{"formula": "TiN(111)/o-Hf0.5Zr0.5O2/TiN(111) capacitor with 5.6 excess O atoms/nm²", "case": "Ti vacancy (2.3 Å into the electrode from the electrode's outer plane that the polarization points towards; nearest its centre are N at 2.2 Å, N at 2.2 Å and N at 2.2 Å) in a stack", "xc": "PBEsol on r2SCAN geometries", "remark": "atoms' shifts narrowly missed their lab check; one small model of the interface; the oxide has a head-to-head domain wall", "defect-induced N 1s XPS binding energy shift in the initial-state approximation, averaged over the 3 atoms forming the lower-valued of 2 sets located 2.2 Å from the center of the defect [eV]": -0.55, "initial-state ΔBE(N 1s) due to the defect (avg. of 3 atoms, higher ΔBE of 2 site types 2.2 Å from defect center) [eV]": -0.43, "defect-induced Ti 2p XPS binding energy shift in the initial-state approximation, averaged over the 2 atoms forming the lower-valued of 2 sets located 2.8 Å from the center of the defect [eV]": 0.03, "defect-induced chemical shift of the titanium 2p binding energy (initial state, one atom, higher-valued of 2 environments at 2.8 Å from the defect centre) [eV]": 0.07, "defect-induced Ti 2p XPS binding energy shift in the initial-state approximation, averaged over the 3 atoms forming the lower-valued of 2 sets located 2.9 Å from the center of the defect [eV]": 0.07, "defect-induced chemical shift of the titanium 2p binding energy (initial state, one atom, higher-valued of 2 environments at 2.9 Å from the defect centre) [eV]": 0.12}
{"formula": "SiO2 on Si3N4", "case": "N dangling bond (backed by two Si) with Se in place of the N (charge +2; 5.3 Å into the amorphous Si3N4 from the interface; nearest its centre are Se at 0.0 Å, N at 1.9 Å and Si at 2.3 Å) in a stack", "xc": "PBEsol on HSE06 geometries", "remark": "atoms' shifts narrowly missed their lab check; one small model of the interface", "defect-induced ΔEB(N 1s) (initial state, one atom 3.2 Å from the defect center, lower of 2 distinct values there) [eV]": 0.64, "defect-induced chemical shift of the nitrogen 1s binding energy (initial state, one atom, higher-valued of 2 environments at 3.2 Å from the defect centre) [eV]": 1.02, "defect-induced ΔEB(N 1s) (initial state, one atom 3.4 Å from the defect center, lower of 2 distinct values there) [eV]": 0.98, "defect-induced chemical shift of the nitrogen 1s binding energy (initial state, one atom, higher-valued of 2 environments at 3.4 Å from the defect centre) [eV]": 1.14, "defect-induced initial-state Si 2p CLS of a single atom at 3.4 Å from the centre of the defect [eV]": 1.05, "defect-induced ΔEB(N 1s) (initial state, one atom 3.5 Å from the defect center, lower of 2 distinct values there) [eV]": 0.99}